Hf2SnSe6 [C2/m], sheet, 2 layers by r2SCAN+D3(BJ) → ionisation energy 6.11 eV
YAgSSe [R-3m], (10-11) surface, 11.2 Å film by r²SCAN → ionisation energy 5.41 eV
MgZn2SSe2 [P3m1], (11-20) surface, 4.0 Å film by LDA → ionisation energy 6.21 eV
GeP, Si_P in a sheet, site fraction 1/18 by r²SCAN (remark: doubtful) → ionisation energy 5.71 eV
In4ScN5, (100) slab, ≈7-Å-thick layer, film plane {310} in the underlying cubic frame, outermost In exchanged for Ga by r²SCAN → ionisation energy 5.13 eV
Al2SrTe4 [#125], (101) slab, thickness t = 7.7 Å by LDA → ionisation energy 5.38 eV
PbSr4Se5 [#87], (100) slab, thickness t = 19.6 Å by PBEsol → ionisation energy 4.33 eV
InSn2SbTe5 [#36], ultrathin sheet, 2-layer by r2SCAN+rVV10 → ionisation energy 4.64 eV